{"formula": "hydroxylated α-cristobalite SiO2(101) with 4.9 single silanols per nm²", "case": "reaction O-Hf(MeCp)2(OMe)* → O-HfH(MeCp)2* + H2C=O (β-hydride elimination; following O-H* + Hf(MeCp)2Me(OMe) → O-Hf(MeCp)2(OMe)* + CH4; the grafted Hf is bonded to one O of the surface), A = 1.63 nm² per surface cell", "xc": "r2SCAN+rVV10", "remark": "not checked against measurements; a lower path may exist", "activation barrier [eV]": 2.76, "reverse barrier (from the adsorbed products) [eV]": 0.35}